## tetragonal Pd4AuHgAs in P4/mmm, No. 123
DFT-r2SCAN results
formation energy from the elements: -0.31 eV/atom

## tetragonal Rh4AgZnGa2 in P4/mmm, No. 123
DFT-r2SCAN results
formation energy from the elements: -0.43 eV/atom

## cubic Cr3Fe in Pm-3n, No. 223
DFT-r2SCAN results
formation energy from the elements: 0.30 eV/atom

## Ti4Co7Si6 in Im-3m
DFT-r2SCAN results
formation energy from the elements: -0.66 eV/atom

## tetragonal Fr2MgF4 in I4/mmm, No. 139
DFT-r2SCAN results
formation energy from the elements: -3.27 eV/atom

## monoclinic K2NaPuCl6 in P21/c, No. 14
r²SCAN+rVV10 results
formation energy from the elements: -2.36 eV/atom

## orthorhombic Hf2Ni2Sn in Cmmm, No. 65
DFT-r2SCAN results
formation energy from the elements: -0.53 eV/atom

## monoclinic Li2TiV2S6 in C2/m, No. 12
DFT-r2SCAN results
formation energy from the elements: -1.41 eV/atom

## monoclinic Mn2Au8Ga in C2/m, No. 12
DFT-r2SCAN results
formation energy from the elements: -0.17 eV/atom

## cubic ordered In2.5Al0.5Cl4 in F-43m, No. 216
r²SCAN+rVV10 results
formation energy from the elements: -1.20 eV/atom

## Ba2AgIn4Sn3 in P-4m2
DFT-r2SCAN results
formation energy from the elements: -0.42 eV/atom

## tetragonal Sc5Mg4Ga in P4/mmm, No. 123
DFT-r2SCAN results
formation energy from the elements: -0.17 eV/atom

## tetragonal BaCuAs in I41md, No. 109
r²SCAN+rVV10 results
formation energy from the elements: -0.87 eV/atom

## hexagonal Sc4ZnSnN2 in P-6m2, No. 187
DFT-r2SCAN results
formation energy from the elements: -1.26 eV/atom

## monoclinic ScHf3S6 in C2/m, No. 12
DFT-r2SCAN results
formation energy from the elements: -1.87 eV/atom

## triclinic C12H17N3O2S in P-1, No. 2
r²SCAN+rVV10 results
formation energy from the elements: -0.17 eV/atom

## orthorhombic Ca2Ni2O5 in Pbam, No. 55
r²SCAN+U results
formation energy from the elements: -1.95 eV/atom

## CaLaGaGe in Amm2
DFT-r2SCAN results
formation energy from the elements: -0.78 eV/atom

## trigonal Ce2H2ICl3 in P3m1, No. 156
r²SCAN+rVV10 results
formation energy from the elements: -1.91 eV/atom

## rhombohedral K4RhIr3Se8 in R-3m, No. 166
DFT-r2SCAN results
formation energy from the elements: -0.79 eV/atom

## monoclinic La3Au4Sn2 in C2/m, No. 12
DFT-r2SCAN results
formation energy from the elements: -0.92 eV/atom

## monoclinic Sr3Ga10GeO20 in C2/m, No. 12
DFT-r2SCAN results
formation energy from the elements: -2.31 eV/atom

## orthorhombic Sr3Mg6Zn5 in Pmmn, No. 59
DFT-r2SCAN results
formation energy from the elements: -0.14 eV/atom

## Rb3AcTa2O8 in P-3m1
DFT-r2SCAN results
formation energy from the elements: -2.86 eV/atom

## tetragonal Ti2Mo2Rh in I4/mmm, No. 139
DFT-r2SCAN results
formation energy from the elements: -0.50 eV/atom

## orthorhombic La2PdAu3 in Pmm2, No. 25
DFT-r2SCAN results
formation energy from the elements: -0.87 eV/atom

## Ca6Mg5Ag in Cmmm
DFT-r2SCAN results
formation energy from the elements: -0.10 eV/atom

## Ti2MoP2 in P4/mbm
DFT-r2SCAN results
formation energy from the elements: -1.02 eV/atom

## Y2Sc3Ge4 in Pnma
DFT-r2SCAN results
formation energy from the elements: -1.01 eV/atom

## NaMn(CO3)2 in P-1
r²SCAN+U results
formation energy from the elements: -1.81 eV/atom

## rhombohedral Na2HfTe3O12 in R-3m, No. 166
DFT-r2SCAN results
formation energy from the elements: -1.67 eV/atom

## TmPtP in P-6m2
DFT-r2SCAN results
formation energy from the elements: -1.50 eV/atom